DFT results

clean Ru(0001) vs. amorphous SiO2 with 4.1 OH/nm², initial uptake of tricarbonyl(trimethylenemethane)ruthenium after the inhibitor N,N-dimethylaniline (100 Pa; a full layer wherever it stays), gas-phase precursor at a pressure of 10 Pa
functional: transition-state theory on r2SCAN+rVV10 (no better than guessing on published processes)
remark: this method missed its lab check on sticking probabilities; first steps on ideal surfaces, not a film's selectivity; one patch of a glass that a learned potential made; the reference surface relaxed to a lower form; the slab has a lower form; this approach missed its lab check on selectivity; uptake on Ru(0001) is rough
log10 of the uptake rate on Ru(0001) over that on SiO2 (150 °C): -5.0